Computed values

Formula & Space group & Theory & Enthalpy of formation [eV per atom] \\
\hline
ZrHfSi$_2$ & P4/mmm & PET-MAD-S 1.6 (machine-learned potential) & -0.65 \\